Calculated properties

r2SCAN run on a-In–Ga–Zn–O with cation ratio In:Ga:Zn = 1:2:1, O atom (bonded to 2 Ga and 1 Zn; to 2 Ga and 2 Zn without the defect; 1.51 Å from the defect) at interstitial H (charge -1; as a hydroxyl; nearest metals Ga at 2.2 Å, Zn at 2.4 Å, Zn at 2.5 Å, Ga at 2.5 Å and Zn at 2.6 Å) (remark: not checked against measurements; a learned potential made the glass; metals trap two of the electrons, and in HSE06 such forms are almost never as stable as charge +1; includes a lasting rearrangement of the glass; without the cell's charged background, about 0.2 eV higher per unit of positive charge; with the core hole its sign may differ) finished: initial-state contribution to the O 1s binding energy shift from the average over O atoms in the defect-free film = -0.01 eV, O 1s binding energy shift without final-state effects, relative to the same atom in the absence of the defect = -0.17 eV
optB88-vdW//rev-vdW-DF2 run on MoOF4* → MoOF3* + F* on Mo(110) precovered with 10.7 O/nm², slab area 1.12 × 10⁻¹⁴ cm² per cell (remark: this method puts whole depositions too far uphill; the layer rearranges into a higher form than its reference, and a lower one may exist; an adsorbed state may be short-lived; the layer has a lower arrangement that the search missed) finished: ΔrE for separately adsorbed species = -0.79 eV
r2SCAN run on oxygen interstitial in a-InGaZnO4, at a site where it rests at charge 0 as a peroxide ion, with O bonded to Ga at 1.87 Å, Zn at 2.24 Å, and O bonded to Zn at 2.02 Å, Zn at 2.17 Å, In at 2.31 Å, Fermi level at the conduction band minimum, against ½O2 (remark: a learned potential made the glass; not checked against measurements, and a related check on crystals missed; a single hole may be bound too weakly; one site in one model) finished: E^f (q = -1) = 0.10 eV
LAK on r2SCAN geometries run on a-In–Ga–Zn–O with cation ratio In:Ga:Zn = 2:3:1, O atom (bonded to 1 In and 2 Ga; 2.88 Å from the defect) at an O vacancy holding one H (charge -1; as H on metal; the missing O was bonded to 1 In, 1 Ga and 1 Zn; nearest metals In at 1.8 Å, Zn at 2.1 Å, Ga at 2.3 Å, In at 3.2 Å and In at 3.3 Å) (remark: such values missed their lab check; a learned potential made the glass; it may ionize in a larger cell; metals trap two of the electrons, and in HSE06 such forms are almost never as stable as charge +1; includes a lasting rearrangement of the glass) finished: oxygen-17 quadrupolar coupling C_Q = 3.41 MHz
r2SCAN-D4/SMD//B3LYP-D4 run on the aqueous cleavage of the Si-N bond of Si(CH3)(NH2)2-NHSiH3 (a cluster model of SiCN) by H2PO4⁻, 3 further explicit waters, etchant at 1 mol/L, associative path (remark: this method missed its lab check) finished: complexation free energy at 25 °C (reactant complex minus separated reactants) = 3.7 kJ/mol, Gibbs free energy of the first transition state (Si-O bond formation) relative to the separated reactants at 25 °C = 23.0 kJ/mol, Gibbs free energy of the first intermediate (adduct) relative to the separated reactants at 25 °C = -19.5 kJ/mol, Gibbs energy ΔG of transition state 2 (transfer of hydrogen) relative to the infinitely separated reactants at 25 °C = -5.1 kJ/mol, ΔG(IM2) relative to isolated reactants (adduct, T = 25 °C) = -14.9 kJ/mol, Gibbs free energy of TS3 (Si-N bond cleavage) relative to the separated reactants at 25 °C = 1.6 kJ/mol
HISS run on an O vacancy with added NH near the interface of amorphous SiO2 on amorphous InGaZnO4, 0.3 Å into the amorphous SiO2 from interface 1 (remark: one site in one model; a metastable level in HSE06; the passivant doesn't stay bonded at the defect; includes a wider rearrangement of the stack; the same calculation in HSE06 missed its lab check) finished: thermodynamic transition level ε(+2/+1) relative to the valence band maximum of amorphous InGaZnO4 = 2.17 eV
rev-vdW-DF2 run on clean Si(001)-(2×1) surface, band of the symmetric Si-Cl stretch of Cl bonded to Si (mixed with the motion of the slab's own bonds; Si-Si stretch of Si bonded to three Cl and Si; the lower in wavenumber of 2 such; one mode per cell) at the reacting site after the step SiHCl3(g) → SiCl3* + H* (at the two atoms of one dimer (bare Si and bare Si)), computational cell 2.4 nm² in area (remark: the product may have lower forms; less sure, as it couples to atoms that were held) finished: harmonic vibrational wavenumber ν̃ = 356 cm⁻¹
DD-r2SCAN run on α-quartz SiO2 (P3221), Al on Si's site next to a vacancy of O, net spin 0 μB at charge +1 and 1 μB at charge 0, in a metastable form at charge 0 (remark: one charge is never the lowest (negative U)) finished: ΔQ in the one-dimensional configuration coordinate diagram (+1/0) = 4.13 amu^½ Å, ΔR_max between charge states +1 and 0 = 0.64 Å
LAK + Landauer transport run on N at the Σ5 (310)[001] symmetric tilt grain boundary in bcc W, interstitial, 6.3 solute atoms per nm² (remark: the same calculation in r2SCAN missed its lab check on pure metals' clean boundaries; the solute changed the boundary's structure; may not be converged) finished: added area-specific resistance vs. the undoped boundary = 0.46 fΩ m², Sharvin-corrected specific resistance = 1.74 fΩ m², mean reflection coefficient for electrons = 57.1 %, Landauer conductance per unit area = 0.3281 ×10¹⁵ S/m²
r2SCAN on r2SCAN+rVV10 geometries run on free-standing (001) slab of tetragonal (P42/nmc) Hf0.5Zr0.5O2 with 8 cation layers, cations ordered in alternating Hf and Zr planes, 2 H2O added to each face of the 26 Å² surface cell, Miller indices for a 3.6 × 3.6 × 5.2 Å cell (remark: not checked against measurements; it may have no barrier to the lower form; only metastable) finished: E − E_ref (ref.: bulk monoclinic P21/c with isolated H2O at 0 K) = 109.6 meV per cation
harmonic transition-state theory on RPBE//rev-vdW-DF2 run on reaction IrCp(CO)2* → Ir(cyclo[CCHCHCHCH])(CO)2* + H* on Ir(111) precovered with 5.6 CO per nm², slab area 1.61 × 10⁻¹⁴ cm² per cell (remark: may be too fast, as any rise to the separated fragments isn't counted) finished: base-10 logarithm of the reaction probability per incident gas molecule at 300 °C, if not blocked by the layer = -15.3
BEEF-vdW on rev-vdW-DF2 geometries run on clean wurtzite ZnO(10-10) slab, ordered monolayer of the carboxylic acid C8H8O2 (R-COOH → RCOO* + H*, R = benzyl, H* on a surface anion) (remark: this kind of calculation missed its lab check) finished: SAM packing density with the lowest energy per adsorbate (2.39 vs 2.98 vs 3.98) = 2.39 molecules/nm²
rev-vdW-DF2//r2SCAN+rVV10 run on initially adsorbate-free 4H-SiC(11-20) bearing 7.5 adsorbed HF per nm², removal of one surface atom as SiF(g), periodic surface cell, 1.07 nm² in area (remark: not checked against measurements; an upper bound) finished: lowest removal energy found among the sites, with any ligands supplied by the surface = 8.71 eV
r2SCAN run on zinc monosulfide (F-43m), Mg substituting for Zn at the Zn core of a 30° Shockley partial, Burgers vector 1/6⟨112⟩, line along ⟨110⟩, glide plane (111), core structure: glide set, unreconstructed, one defect per 15.2 Å of line finished: shortest interatomic distance to Mg at the core in charge state 0 = 2.42 Å, q_Löwdin(Mg) at the dislocation core, defect charge q = 0 = 1.46 e, separation between the most favourable binding site and the centre of the dislocation core in charge state 0 = 3.7 Å, excess Voronoi volume, in the undecorated dislocation core, of the lowest-energy site for defect charge 0 = 4.0 %
ωB97M(2) with measured sublimation enthalpies run on reaction Pt(CH3)2(cod)(g) + (CH3)3CNH2(g) → Pt(s) + CH3C(CH2)NH2(g) + 11/2 C2H4(g), cod: 1,5-cyclooctadiene (remark: the same calculation in ωB97M-V missed its lab check) finished: ΔH_rxn(298 K) = 3.41 eV
HSE06 run on carbon (Fd-3m), substitutional platinum impurity (Pt_C), charge +1, spin 1/2, about C3v symmetry, nucleus: Pt with 7 C at 1.86 to 2.52 Å, part of the defect, 1.86 Å from the atom with the most spin (remark: transition-metal guests' couplings missed their lab check; the orbital term is left out, and may be large) finished: axial hyperfine parameter b for platinum-195 (defined by A∥ = a + 2b) = 597 MHz
ωB97M-V//ωB97X-D3(BJ) run on gas-phase abstraction Ru(CH3)Cp(CO)2 + NH2 → Ru(CH2)Cp(CO)2 + NH3 (remark: this method missed its lab check on activation energies) finished: enthalpy of activation at 298 K (doublet pathway, from separated reactants) = 17.7 kJ/mol
transition-state theory with Eckart tunneling on ωB97M-V//ωB97X-D3(BJ) run on gas-phase ligand exchange TaH3Cp2 + Al(CH3)3 → TaH3(CH3)Cp + Al(CH3)2Cp (remark: not checked against measurements) finished: log10 of the ratio of reaction rate to collision rate at 100 °C in the high-pressure limit = -29.0, log10 of the ratio of reaction rate to collision rate at 200 °C in the high-pressure limit = -24.2, log10 of the ratio of reaction rate to collision rate at 300 °C in the high-pressure limit = -21.1, log10 of the ratio of reaction rate to collision rate at 400 °C in the high-pressure limit = -18.8
optB88-vdW//rev-vdW-DF2 run on the reaction RhCl(PF3)2* → Rh(PF3)2* + Cl* on Rh(211) precovered with 7.9 O per nm², 1.78 nm² cell (remark: the same calculation in rev-vdW-DF2 missed its lab check on clean surfaces' barriers; the barrier may be far too high, as the path may not begin at the reactant's lowest pose; the saddle has no imaginary mode on a rigid slab; the layer rearranges into a higher form than its reference, and a lower one may exist; the clean surface's value is doubtful) finished: ΔETS relative to the clean surface (gas-phase reference for both) = 2.06 eV
optB88-vdW//rev-vdW-DF2 run on SiH2I2 adsorbed on Si-terminated CoSi2(111) precovered with 0.7 iPr-dad per nm², 1.49 nm² cell, iPr-dad: 1,4-diisopropyl-1,4-diazabutadiene (remark: the same calculation in rev-vdW-DF2 missed its lab check on clean surfaces) finished: energy of adsorption (negative = exothermic) = -0.81 eV
r2SCAN on r2SCAN+rVV10 geometries run on hydroxylated m-ZrO2(-111) at a bridging OH coverage of 4.5 nm⁻², adsorbed product of the step O-H* + O-HfCl3* → (O)2HfCl2* + HCl (earlier: HfCl4 binds at O-H and loses Cl as HCl), θ = 0.75 nm⁻² (remark: the product may have lower forms) finished: vacuum level (VL) shift due to the adsorbate, referenced to the adsorbate-free surface = 1.35 eV
DD-PBE0 on HSE06 geometries run on tetragonal SrTiO3 (I4/mcm), Ag on Ti's site, charge 0, spin 1/2, about C1 symmetry, nucleus: Ti with 6 O at 1.87 to 2.05 Å, 3.96 Å from the atom with the most spin, mean of 2 alike (remark: this charge is never the stable one; some of the distortion may be the host's own) finished: N↑ − N↓ in the atom's Voronoi cell = 0.021 electrons
LAK on r2SCAN geometries run on In2O3 in the amorphous phase, In atom (bonded to 5 O; 3.25 Å from the defect) at interstitial H (charge -1; as a hydroxyl; nearest metals In at 2.6 Å, In at 2.7 Å, In at 2.7 Å, In at 2.8 Å and In at 2.9 Å) (remark: such values missed their lab check, which had only other elements; a learned potential made the glass; it may ionize in a larger cell; metals trap two of the electrons, and in HSE06 such forms are almost never as stable as charge +1; includes a lasting rearrangement of the glass) finished: ¹¹⁵In quadrupole coupling C_Q (eQV_zz/h) = 183 MHz
r2SCAN run on a-GaZnO (Ga:Zn = 2:1), Zn atom (bonded to 4 O; 3.96 Å from the defect) at an O vacancy holding one H (charge -1; as H on metal; the missing O was bonded to 2 Ga and 1 Zn; nearest metals Ga at 1.8 Å, Ga at 1.9 Å, Ga at 3.1 Å, Ga at 3.1 Å and Zn at 3.3 Å) (remark: not checked against measurements; a learned potential made the glass; metals trap two of the electrons; without the cell's charged background, about 0.2 eV higher per unit of positive charge; with the core hole its sign may differ) finished: initial-state contribution to the Zn 1s binding energy shift from the average over Zn atoms in the defect-free film = -0.05 eV, Zn 1s binding energy shift without final-state effects, relative to the same atom in the absence of the defect = 0.06 eV
PBEsol ΔSCF on r2SCAN+rVV10 geometries run on clean bixbyite Y2O3(111) surface, Br atom (bonded to 3 Y of the surface) of reacted HBr (split into Br (on Y) and H (on O)), θ = 0.52 nm⁻² (remark: not checked against measurements; other products may be lower) finished: Br 3d5/2 core-electron binding energy shift (ΔCEBE) relative to Br bound to H in an isolated HBr molecule = -3.58 eV
DD-r2SCAN run on rutile GeO2 (P42/mnm), As on Ge's site next to N on O's site, in its lowest form at each charge (remark: not checked against measurements) finished: transition level ε(+/0) measured from the VBM = 2.28 eV, pressure derivative of the (+1/0) level position above the valence-band maximum = -3 meV/GPa, pressure coefficient of the energy separation from the (+1/0) level up to the CBM = 55 meV/GPa
r2SCAN on HSE06 geometries run on monoclinic HfO2 (P21/c), Y on Hf's site next to interstitial H, charge -1, spin 1/2, about C1 symmetry, nucleus: H with 1 O at 0.98 Å, 1 Hf at 2.33 Å and 1 Y at 2.73 Å, part of the defect, 2.33 Å from the atom with the most spin (remark: this charge is never the stable one) finished: isotropic component of the ¹H hyperfine tensor = 8.84 MHz, electron–nuclear dipolar coupling A_dip of ¹H (A∥ = A_iso + 2A_dip) = 1.95 MHz, N↑ − N↓ in the atom's Voronoi cell = 0.011 electrons
PW6B95-D3(BJ)//ωB97X-D3(BJ) run on gas-phase protolysis MoH2(EtCp)2 + N2H4 → MoH2(NH2NH)(EtCp) + EtCpH, EtCpH: 1-ethylcyclopentadiene (remark: the same calculation in ωB97M-V missed its lab check on activation energies) finished: ΔH‡ (298 K, singlet path, vs. separated reactants) = 157.7 kJ/mol
r2SCAN + transition-state theory with a kT/h prefactor run on Ge•(Si₂Ge) dangling bond near the relaxed Si0.5Ge0.5(001)/SiO2 boundary, 0.9 Å into the Si0.5Ge0.5 from interface 1, total charge 0, reaction: Ge-H + H′2 → Ge-H′ + HH′ (remark: one path at one site in one model; HSE06 and r2SCAN have different tops; the same calculation in HSE06 missed its lab check) finished: lg(kf/s⁻¹), ZPE-corrected, at 125 °C = -29.6, lg(kf/s⁻¹), ZPE-corrected, at 400 °C = -12.0, base-10 logarithm of the reverse rate constant (s⁻¹) including zero-point energy at 125 °C = -29.6, base-10 logarithm of the reverse rate constant (s⁻¹) including zero-point energy at 400 °C = -12.0
HISS run on V_O in amorphous Ga-Zn-O (Ga:Zn = 5:1 at. ratio), simulation cell of 174 atoms, sample ID 5 (remark: a learned potential made the glass; not checked against measurements; corrected for the glass's own relaxation) finished: macroscopic migration barrier, highest saddle on the easiest long-range path minus deepest-site energy, q = +2 = 1.47 eV
HSE06 on r2SCAN geometries run on amorphous In-Zn oxide (In:Zn = 1:1), O atom (bonded to 2 In and 2 Zn; 3.14 Å from the defect) at an O vacancy with one H 2.2 Å away (charge -1; as H on metal; the missing O was bonded to 2 In and 1 Zn; the metals nearest to the vacant site are Zn at 1.7 Å, In at 1.7 Å, In at 1.9 Å, Zn at 3.1 Å and Zn at 3.5 Å) (remark: such values missed their lab check; a learned potential made the glass; it may ionize in a larger cell; metals trap two of the electrons, and in HSE06 such forms are almost never as stable as charge +1) finished: oxygen-17 quadrupolar coupling C_Q = -3.34 MHz
transition-state theory on r2SCAN+rVV10 run on amorphous Al2O3 with 7.2×10¹⁴ F atoms/cm², ligand transfer F* + AlCl3 → Cl* + AlFCl2, which hands Cl to a top Al atom (originally bonded to 2 O and 2 F), periodic surface cell, 1.11 nm² in area (remark: this method missed its lab check on barriers; one patch of a glass that a learned potential made; the barrier may be largely the molecule's release from another site; the products lie above the transition state; the surface is metastable, as it has a lower form) finished: log10 of the rate constant (s⁻¹) from the adsorbed state at 150 °C = 2.0, log10 of the rate constant (s⁻¹) from the adsorbed state at 250 °C = 3.9, log10 of the rate constant (s⁻¹) from the adsorbed state at 350 °C = 5.3